First-principles data

Ta$_{3}$WAs$_{4}$ (space group Cc) by DFT (PBEsol) -> V/N 17.1 Å³ per atom
TaRu4Ge3 (space group I4/mmm) by PET-OMat-S (machine-learned potential) -> min. optical phonon freq. at Γ (imag. as negative) 105.2 1/cm
CoWSb$_{2}$ (space group P6$_{3}$/mmc) by PET-OMat-S (machine-learned potential) -> isotropic shear modulus μ (Hill approximation) 52.15 GPa, E$_{VRH}$ 138.5 GPa, elastic stiffness coefficient c$_{11}$ 165.8 GPa, elastic stiffness coefficient c$_{12}$ 98.69 GPa, elastic stiffness coefficient c$_{13}$ 125.3 GPa, elastic stiffness coefficient c$_{33}$ 200.8 GPa
Y$_{2}$Zn$_{2}$Tl (space group P4/mbm) by PET-OMAD-S (machine-learned potential) -> formation energy -0.41 eV per atom
SiSSe (space group Ima2) by r²SCAN+D3(BJ) -> calculated band gap 2.58 eV
AgCu3 (space group C2/m), -1.2% biaxial strain in the (001) plane by DFT (r2SCAN) -> longest Ag bond length in the first coordination shell 2.673 Å, perpendicular strain ε$_{⊥}$ along the (001) normal 1.830 %
SrY$_{2}$Te$_{4}$ (space group P2/m) by WC -> V/N 35.1 Å³ per atom
Fe$_{3}$MnPtNi$_{7}$ (space group Pmmm) by PBEsol+DMFT -> maximum long-time d-shell magnetic moment in the paramagnetic phase 3.635 μ_B, max. instantaneous d moment 3.788 μ_B
CaAgGe (space group P6$_{3}$/mmc) by DFT (PBEsol) (remark: without LO-TO splitting) -> ω$_{max}$(Γ) 227 1/cm
Ti$_{7}$Te (space group Fm-3m) by DFT (r2SCAN) -> density ρ 5.503 g/cc, mean nearest-neighbour (NN) spacing 2.912 Å, a-axis lattice constant 8.235 Å, ⟨d$_{NN}$⟩ (Ti site, 12-fold coordination) 2.912 Å
Zn$_{2}$GePbP$_{4}$ (space group I-4) by SevenNet-0 (machine-learned potential) -> bulk modulus K 56 GPa
TiMoReSe$_{6}$ (space group Cm) by rev-vdW-DF2 -> V/N 20.6 Å³ per atom